Calculations on an O vacancy near the interface of nitrided SiO2 on the polar faces of 4H-SiC (0.6 Å into the amorphous SiO2 from interface 2, the C face, (000-1), of 4H-SiC against nitrided SiO2, at a site bonded to 1 C + 1 Si) with r2SCAN meta-GGA (remark: one site in one model; one charge is only metastable; the same calculation in HSE06 missed its lab check) yield an E(0/-1) − EV in terms of the 4H-SiC valence band edge of 3.22 eV, an E(0/-2) − EV in terms of the 4H-SiC valence band edge of 3.94 eV and an E(-1/-2) − EV in terms of the 4H-SiC valence band edge of 4.67 eV.